Calculated properties

Task: estimate the optB88-vdW//r²SCAN+rVV10 result for the reaction WCl5 → WCl4* + Cl* at a full inhibitor layer of acetylacetone (enol) (bound by Hacac → C5H7O2* + ½ H2; 3.4 per nm²), less one molecule per cell, on TiN(100) (clean surface) (lateral cell area: 1.78 nm²) (remark: not checked against measurements; from a constrained structure, not a true saddle).
Answer: ΔE‡ relative to the separated reactants -2.55 eV, activation barrier relative to the adsorbed state 0.01 eV and ΔE_TS, inhibited minus uninhibited surface, each at its best site 1.91 eV

Q: What does ωB97M-V//ωB97X-D3(BJ) give for the gas-phase dissociative ionization e⁻ + MoO(acac) → MoO⁺ + acac + 2 e⁻ (acac: acetylacetonato) (remark: not checked against measurements; a ground state's spin is unsure)?
A: The reaction threshold energy from thermochemistry at 0 K is 12.64 eV.